First-principles data

Formula	Space group	Case	Theory	Atomic volume [Å³/atom]
MgLu2HfO6	R3	-	r²SCAN	12.4
antifluorite Mg2Ge	Fm-3m	+1% uniaxial strain along [001]	SevenNet-0 (machine-learned potential)	22.1
B2 PdAl	Pm-3m	-	LAK	14.8
In4ZrTe4	P-1	under uniaxial strain of -1% in the [001] direction	PBEsol	29.8
NiVO4	P2/c	at 6 GPa	PBEsol	8.8
Al6Pb5	R-3c	-	r²SCAN	27.0
In3Al4AsSb6	R3m	-	PET-OMAD-S (machine-learned potential)	30.5
In4P2BiSb	Pm	-	PET-MAD-S 1.6 (machine-learned potential)	30.7